DFT results

According to r²SCAN, Ti4SiN2 (Cmcm) has a √⟨v_F²⟩ of 2.90 10⁵ m/s, a plasma frequency for light polarized along a of 3.87 eV, a Drude plasma frequency for E ∥ b of 2.04 eV and an ω_p,c of 2.91 eV.
According to isotropic Eliashberg theory in r2SCAN, TmPt7Sn2 (I4/mmm) has an isotropic Eliashberg T_c (r2SCAN) of 0.0 K.
At the r2SCAN+U level, Nb2Cr2O11 (R-3m) shows a total magnetic moment per atom of 0.0 μ_B/atom.
According to r2SCAN+rVV10, TaO5As (Pnma) has a total magnetic moment per atom of 0.0 μ_B/atom.
According to the Boltzmann equation for a metal (on r2SCAN's electron-phonon coupling, with PBEsol's spin-orbit correction), Hf2Ge3Si (Pmma) has an electron MFP at 300 K (r²SCAN, incl. SOC correction if any) of 10.6 nm, a phonon-limited electrical resistivity at 300 K (r2SCAN, including any spin-orbit correction) of 22.71 uOhm cm, a ρ(300 K) for 8 nm × 8 nm wire (r2SCAN, SOC-corrected where applicable) of 36.5 uOhm cm, a Drude relaxation time at 300 K (r2SCAN, with any spin-orbit correction) of 14.2 fs, a ratio of the largest to the smallest principal resistivity of 3.87 and a smallest principal value of the phonon-limited resistivity tensor at 300 K of 16.66 uOhm cm.
At the r²SCAN level, ScKTe4 (P4/nbm) shows a crystal density of 5.07 g/cm³, a formation energy ΔE_cp relative to the most competing phases of 34 meV atom⁻¹ and an E_coh of 3.28 eV per atom.
At the r²SCAN level, Mg5Ag3 (I4/mcm) shows a crystal density of 4.80 g/cm³, a formation energy ΔE_cp relative to the most competing phases of 18 meV atom⁻¹, an E_coh of 2.30 eV per atom and a DOS(E_F) of 0.17 per eV per atom.
At the r2SCAN+rVV10 level, MgAg2GeTe4 (I-42m) shows a total magnetic moment per atom of 0.0 μ_B/atom.
At the Boltzmann equation in r2SCAN+D4 level, AlGeTe3 (P-31m) shows a proportion of κ_L due to wave-like phonon tunnelling at 300 K (Boltzmann equation, r2SCAN) of 3.80 %, an average κ_L at 300 K (BTE, r2SCAN) of 3.78 W/mK, a mean relative phonon linewidth at 300 K (dispersion-corrected r2SCAN) of 2.5 %, a κ_lat along the lowest-conductivity axis (T = 300 K, r2SCAN+rVV10) of 0.954 W/mK and a highest-to-lowest directional ratio of lattice thermal conductivity κ_l at 300 K obtained by solving the BTE with r2SCAN force constants of 5.43.
According to the bands' velocities (r2SCAN, with PBEsol's spin-orbit correction), Au4Cu2Ca (I4/mmm) has a Drude plasma frequency calculated with r2SCAN of 5.51 eV.
At the r2SCAN+rVV10 level, Cd5OS4 (I-4m2) shows a formation energy of -0.8 eV per atom.
At the r2SCAN+rVV10 level, a (021)-oriented Zn2Ag4Zr3 surface (Cccm) shows a γ_surf of 1.9 J m-2.
According to r²SCAN, sodalite-type C4A3 has a τ_4ph⁻¹/τ_tot⁻¹ for heat-carrying modes (r2SCAN-BTE, T = 300 K) of 7.5 %.
At the Boltzmann equation in the hybrid HSE06 level, Zn4B6O13 (I-43m) shows a mean relative phonon linewidth at 300 K (BTE, HSE06) of 0.81 %.
According to r2SCAN+U, Na2CoGeO4 (Pmn21) has a crystal density of 3.77 g/cm³ and a formation energy ΔE_cp relative to the most competing phases of 28 meV atom⁻¹.
At the HSE06 level, AlLaBaO4 (P2_12_12_1) (remark: without LO-TO splitting) shows a highest-frequency Γ mode without LO–TO splitting of 795 1/cm.
At the r2SCANh level, GaBe2CuTe4 (I-42m) shows a volume of 25 A^3/atom.
According to r2SCAN+rVV10, GaNaTeSe (I2_12_12_1) has a crystal density of 4.30 g/cm³, a formation energy ΔE_cp relative to the most competing phases of 22 meV atom⁻¹ and an E_coh of 3.18 eV per atom.
According to HSE06, KSmPdO3 (C2/m) has a formation energy of -2.1 eV per atom.
According to HSE06, SrIn2N2 (R-3m) has a calculated E_g (direct) of 1.07 eV.
At the r²SCAN level, Nb3TaC4 (Cmmm) shows a formation energy of -0.7 eV per atom.
According to r²SCAN, GaCu2BSe4 (I-4) has a largest principal value of the r2SCAN BTE lattice thermal conductivity tensor at 300 K of 5.70 W/mK.
According to r²SCAN, a (110)-oriented AlZn2CuSe4 surface (I-4) (remark: may be polar) has a γ_surf of 0.5 J m-2.
At the r²SCAN level, the (021) surface of ZnF2 (Pbcn) shows a γ_surf of 0.7 J m-2.
At the r²SCAN level, CuPdCa (Imma) shows a total magnetic moment per atom of 0.0 μ_B/atom.
According to a photodiode's simulation (drift-diffusion, with HSE06's gap and AMSET on r2SCAN's bands), kotoite (trimagnesium diborate) has a bandwidth-efficiency product of 0.00 GHz and a quantum efficiency at a wavelength of 193 nm of 0.00 %.
According to HSE06, BeGeP2 (I-42d) has a calculated band gap of 1.6 eV.
At the r2SCAN+rVV10 level, a (010)-oriented CdMgSe2 surface (Pmn2_1) shows an IP of 6.3 eV.
According to r2SCAN, harmonic, Zn2Ca2Sr (Cmmm) has a lowest zone-center optical phonon frequency from r2SCAN (imaginary modes shown as negative) of 69 1/cm, a highest optical phonon frequency at the Gamma point calculated with r2SCAN without LO/TO splitting of 171 1/cm, a DFT (r2SCAN) frequency of the lowest-lying period-doubling lattice mode (imaginary taken as negative) of 41 1/cm, a softest unstable phonon frequency calculated with the r2SCAN functional (negative, or 0 if there is none) of 0 1/cm, a highest r2SCAN phonon frequency of 173 1/cm and a first moment of the normalized r2SCAN phonon density of states of 110 1/cm.
According to r2SCAN+rVV10, the (10-1) surface of Pr3Bi2Te (C2/c) has an E_vac − E_F of 3.4 eV.
According to r²SCAN, SnSc3Sb2 (Cmcm) has a bulk modulus B of 71 GPa.
At the r2SCAN, with independent particles level, NbN (niobium(III) nitride) (Fm-3m) shows an extinction coefficient κ of the film at a wavelength of 248 nm of 1.17 and a n (film, λ = 248 nm) of 2.12.